Simulation summary

| compound | case | method | remark | result |
|---|---|---|---|---|
| hydroxyl-covered (0001) face of alpha-Al2O3 with 15.3 bridged OH groups/nm² | band of the bend of OH bonded to two Al and Hf (the higher in wavenumber of 2 such; 2 modes per cell) at the reacting site before the step O-H* + O-Hf(OH)3* → (O)2Hf(OH)2* + H2O (earlier: HfCl4 binds at O-H and loses Cl as HCl, then H2O replaces the grafted group's Cl with OH, releasing HCl (three times)), 1.4 nm² cell | r2SCAN+rVV10 | such values missed their lab check in r2SCAN+rVV10 | harmonic wave number of the lowest-energy mode in the band 1066 cm⁻¹; ν̃_harm of the band's highest-wavenumber component 1091 cm⁻¹ |
| the reaction Mo(C6H6)* → Mo* + C6H6* on Mo(321) precovered with 16.2 O per nm² | 1.11 nm² cell | harmonic transition-state theory on RPBE//rev-vdW-DF2 | the surface itself rearranges; the layer rearranges into a higher form than its reference, and a lower one may exist; a lower path may have been missed; only an estimate, as no saddle converged | log10 of the reverse rate constant in s⁻¹ at 300 °C, per site at unit coverages 13.1 |
| Sc-doped, O-deficient tetragonal HfO2 (P42/nmc) with Sc on 6.25% of cation sites and compensating vacancies on 1.56% of O sites | clamped to the polar phase's (111) plane at +2% biaxial strain, in its own lowest orientation, one quasi-random Hf30Sc2O63 cell | r2SCAN+rVV10 | the tetragonal cell is distorted, and is tetragonal only on average | mean atomic charge of Sc from Bader analysis 2.12 e |
| a-InGaO (In:Ga = 1:2) | Ga atom (with a share of the trapped electrons; neighbours O at 1.85, 1.92 and 2.00 Å; nearest metal Ga at 2.46 Å; 3.93 Å from the defect) at interstitial H (charge -1; as a hydroxyl; nearest metals In at 2.5 Å, In at 2.5 Å, Ga at 2.5 Å, Ga at 2.6 Å and In at 2.6 Å) | r2SCAN | a learned potential made the glass; metals trap two of the electrons, and in HSE06 such forms are almost never as stable as charge +1 | gain ΔNs in sphere-integrated s-state occupation, referenced to the same atom in the defect-free system 0.14 |
| monoclinic zirconium dioxide | Ta replacing Zr adjacent to Ga replacing Zr (Ta_Zr–Ga_Zr), in its lowest form at each charge | HSE06 | not checked against measurements | lowest principal elastic dipole moment at charge 0 (positive sign: defect expands the lattice) -14.8 eV; second-largest principal component of the elastic dipole tensor for charge state 0 (positive if the defect expands the lattice) -9.7 eV; largest principal value of the elastic dipole tensor in charge state 0 (positive for lattice expansion) -3.9 eV |
| a-InGaO (In:Ga = 2:1) | O atom (bonded to 2 In and 2 Ga; to 1 In and 2 Ga without the defect; 2.46 Å from the defect) at interstitial H (charge -1; as a hydroxyl; nearest metals Ga at 2.3 Å, Ga at 2.4 Å, In at 2.6 Å, In at 2.8 Å and Ga at 3.0 Å) | r2SCAN | such values missed their lab check; a learned potential made the glass; it may ionize in a larger cell; metals trap two of the electrons, and in HSE06 such forms are almost never as stable as charge +1; includes a lasting rearrangement of the glass | oxygen-17 quadrupolar coupling C_Q 4.08 MHz; EFG asymmetry parameter η 0.86 |
| an isolated pair of neutral Lu and Ta atoms | lowest electronic state found, positive if the Ta end is positive | scalar-relativistic r2SCAN | - | dipole moment at a separation of 0.4 Å -0.50 D; dipole moment at a separation of 0.45 Å -1.04 D; dipole moment at a separation of 0.5 Å 0.52 D; dipole moment at a separation of 0.6 Å 0.19 D; dipole moment at a separation of 0.7 Å -0.31 D; dipole moment at a separation of 0.8 Å 0.11 D |
| a-InZnO (In:Zn = 1:5) | O atom (neighbours Zn at 1.89 Å (which has 3 O), Zn at 1.94 Å (3 O), Zn at 1.99 Å (4 O), In at 2.23 Å (6 O); 3.45 Å from the defect) at an O vacancy (charge +2; the missing O was bonded to 4 Zn; nearest metals Zn at 2.1 Å, Zn at 2.5 Å, Zn at 2.6 Å, Zn at 2.7 Å and Zn at 3.7 Å) | r2SCAN with a full core hole | such values missed their lab check; a learned potential made the glass; includes a lasting rearrangement of the glass | E_onset(with defect) − E_onset(without defect) for the same atom's O K-edge absorption -0.08 eV; O K-edge absorption centroid shift relative to the same atom without the defect 0.16 eV |